the midpoint configuration between AbC AcB and AbC BaC in antiparallel-stacked bilayer SnS₂ (stacking listed bottom to top, anions in uppercase) was studied in r²SCAN+rVV10 (remark: not checked against measurements), where its energy relative to AbC AcB stacking equals 16.40 meV per unit cell and its interlayer spacing between the facing atomic planes equals 3.201 Å.
Within r²SCAN+rVV10, an antiparallel bilayer of SnS2 on ZrS2 in AbC CbA stacking (bottom-up stacking notation, uppercase anions, strained into a commensurate 1×1 cell) (remark: not checked against measurements) is found to have an energy relative to AbC AcB stacking of 73.43 meV per unit cell, an interlayer spacing between the facing atomic planes of 3.645 Å and an electrostatic potential step (vacuum above minus below) of 85.2 mV.